Simulation summary

When Au_{As} in monoclinic arsenic selenide (C2/m) (at the 4i position with 3 Se nearest neighbours at 2.47 Å on average) is calculated with r²SCAN+rVV10 with HSE06 band edges (remark: a lower state may be missing; spin-orbit coupling matters here, and is left out; less sure for a partly filled d or f shell; a charge may not be stable; this method missed its lab check), the transition level above valence band (+2/0) is 0.23 eV and the transition level below conduction band (+2/0) is 0.83 eV.